Compound & Symmetry & Case & Functional & Result \\
\hline
VNbO4 & P-421m & neutral V vacancy, 24-atom cell & GGA-PBEsol & density of states within about 0.4 eV of the Fermi level 0.273 states/eV per atom; spin polarisation near the Fermi level 78.28 %; net spin moment of the cell 2.999 μB; largest spin moment on one atom 1.215 μB \\
trigonal NbSi3C4 & P3m1 & vanadium substitutional on Nb, substituted fraction x = 1/4 & r2SCAN+rVV10 & density of states within about 0.4 eV of the Fermi level 0.189 states/eV per atom; spin polarisation near the Fermi level 12.17 %; net spin moment of the cell 2.686 μB; largest spin moment on one atom 1.149 μB \\
fcc aluminium & - & substitutional Ga, substituted fraction x = 1/27 & r²SCAN & density of states within about 0.4 eV of the Fermi level 0.383 states/eV per atom \\
cubic CuS2 (copper disulphide) & Pa-3 & - & DFT-LDA & density of states within about 0.4 eV of the Fermi level 0.494 states/eV per atom \\
hexagonal MoNbN2 & P-6m2 & C substitutional on N (next to 3 Mo and 3 Nb), 25% C substitution & r²SCAN & density of states within about 0.4 eV of the Fermi level 0.256 states/eV per atom \\
trigonal Cu6SeS5 & P3m1 & neutral vacant S site (site 1 of 5), 36 atoms/cell & vdW-DF-cx & density of states within about 0.4 eV of the Fermi level 0.402 states/eV per atom \\
Ta7W & Im-3m & - & GGA-PBE & density of states within about 0.4 eV of the Fermi level 1.197 states/eV per atom \\
tetragonal Zn5Ta4 & I4/mmm & Ag substitutional on Zn (12-fold site), 6.67% Ag substitution & vdW-DF-cx & density of states within about 0.4 eV of the Fermi level 0.516 states/eV per atom \\